m-ZrO2, Ru incorporated on the Zr sublattice, charge +1, spin 3/2, about C1 symmetry, nucleus: O with 1 Ru at 2.04 Å and 3 Zr at 2.19 to 2.34 Å, 2.04 Å from the atom with the most spin by HSE06 → isotropic ¹⁷O hyperfine coupling a -4.12 MHz, axial ¹⁷O hyperfine coupling b (A∥ = a + 2b) 2.90 MHz, quadrupole coupling eQVzz/h of ¹⁷O -3.47 MHz, field-gradient asymmetry η 0.08, net spin on the atom (in its Voronoi cell) 0.082 electrons, net s spin on the atom (in its PAW sphere) 0.002 electrons
ferroelectric orthorhombic HfO2, Sc incorporated on the Hf sublattice adjacent to Si incorporated on the Hf sublattice, charge -2, spin 1/2, about C1 symmetry, nucleus: O with 1 Si at 1.68 Å and 2 Hf at 2.17 to 2.22 Å, 1.68 Å from the atom with the most spin by HSE06 (remark: the electron may be partly the host's own) → isotropic ¹⁷O hyperfine coupling a -68.5 MHz, axial ¹⁷O hyperfine coupling b (A∥ = a + 2b) -10.8 MHz, net spin on the atom (in its Voronoi cell) 0.067 electrons, net s spin on the atom (in its PAW sphere) 0.008 electrons, net p spin on the atom (in its PAW sphere) 0.048 electrons